Y₇RuO₁₂ (P-1) (two widely spaced dopants) was studied in r²SCAN, where its total spin moment per cell equals 2 Bohr magnetons and its max. atomic spin moment ms equals 0.745 Bohr magnetons.
Within GGA-PBEsol, antimony at the molybdenum position (SbMo) in wolframite-type zinc molybdate (1 of 4 replaced) is found to have a total spin moment per cell of 0.992 Bohr magnetons and a max. atomic spin moment ms of 0.172 Bohr magnetons.
Within r2SCAN+rVV10, gold at the gallium position (AuGa) (2-fold site) in iron trigallide (FeGa₃) (P4₂/mnm) (doped with 8.33% gold) (remark: doubtful) is found to have a total spin moment per cell of 2.009 Bohr magnetons and a max. atomic spin moment ms of 1.698 Bohr magnetons.
Germanium at the aluminum position (GeAl) in K₃AlO₃ (C2/m) (1 of 4 replaced) was studied in r2SCAN+rVV10, where its total spin moment per cell equals 1 Bohr magnetons and its max. atomic spin moment ms equals 0.129 Bohr magnetons.
Within PBEsol+D3(BJ), a neutral indium-on-arsenic antisite defect (InAs) (site 3 of 5) in In₇AlAs₅Sb₃ (Pm) (supercell of 32 atoms) (remark: doubtful) is found to have a total spin moment per cell of 0.295 Bohr magnetons and a max. atomic spin moment ms of 0.074 Bohr magnetons.
Within GGA-PBEsol, S substituting for P in BaMnFeP2 (I-4m2) (1 in 10) (remark: doubtful) is found to have a total spin moment per cell of 2.835 Bohr magnetons.
Platinum at the lead position (PtPb) in rock-salt lead selenide (1 of 16 replaced) was studied in WC (remark: doubtful: the moment doesn't fit the electron count, so bands are partly filled on this k-mesh), where its total spin moment per cell equals 0.863 Bohr magnetons and its max. atomic spin moment ms equals 0.225 Bohr magnetons.
Bromine at the tellurium position (Br(Te)) (site 1 of 3) in VPd₃Te₈ (C2/m) (1 of 24 replaced) was studied in HSE (remark: not the ground state; doubtful: the cells may be in different spin or electronic states, so their differences needn't come from the stated change), where its total spin moment per cell equals 5.935 Bohr magnetons and its max. atomic spin moment ms equals 2.441 Bohr magnetons.
Within r2SCAN+D3(BJ)-ATM, magnesium at the scandium position (MgSc) in NaScP₂S₆ (Fdd2) (1 of 4 replaced) is found to have a total spin moment per cell of 1 Bohr magnetons and a max. atomic spin moment ms of 0.121 Bohr magnetons.
Within HISS, the neutral arsenic vacancy (VAs) in CsNa₂As (Pmmn) (supercell of 32 atoms) is found to have a total spin moment per cell of 1 Bohr magnetons and a max. atomic spin moment ms of 0.049 Bohr magnetons.
Within r²SCAN, nitrogen at the oxygen position (NO) in AgZn₂AlO₄ (I-42m) (1 of 20 replaced) is found to have a total spin moment per cell of 1 Bohr magnetons and a max. atomic spin moment ms of 0.396 Bohr magnetons.
Arsenic at the tellurium position (AsTe) in Cs₆OTe₂ (Fm-3m) (doped with 12.5% arsenic) was studied in BEEF-vdW, where its total spin moment per cell equals 1.003 Bohr magnetons.
The neutral molybdenum vacancy (VMo) in ordered Mo₀.₅W₀.₅O₃ (P4mm) (supercell of 32 atoms) was studied in HSEsol (remark: doubtful), where its total spin moment per cell equals 0.000 Bohr magnetons.
A neutral Li vacancy (site 2 of 2) in Li2MgIrO4 (P2/m) (32-atom cell) was studied in GGA-PBEsol (remark: doubtful: two programs disagree under PBEsol), where its total spin moment per cell equals 3.376 Bohr magnetons.
A neutral Mn interstitial in MnCr2S4 (P-1) (28-atom cell) was studied in GGA-PBEsol, where its total spin moment per cell equals 3.019 Bohr magnetons and its max. atomic spin moment ms equals 3.644 Bohr magnetons.
The neutral sulfur vacancy (VS) (site 1 of 4) in TlCr₅S₈ (C2/m) (supercell of 28 atoms) was studied in r2SCAN+rVV10 (remark: not the ground state), where its total spin moment per cell equals 32 Bohr magnetons and its max. atomic spin moment ms equals 3.211 Bohr magnetons.